First-principles data

formula	space group	case	theory	remark	result
Al4Te2SeS	P3, #143	-	DFT (LDA)	doubtful: it includes the strain energy of another functional's geometry	energy of formation -0.52 eV per atom
Ti2N2O	Cmc21	-	DFT-PBE	-	static permittivity 12.0
AlGaAs2	R3m, #160	-2.4% (0001) biaxial strain	DFT-PBEsol	-	theoretical smallest direct gap 1.067 eV
Ga4I7	R-3m	on the lattice of Ga4Br7	DFT (r2SCAN)	-	mean distance to the nearest neighbour 2.698 Å; mean distance from the I site to its first shell of neighbours 2.577 Å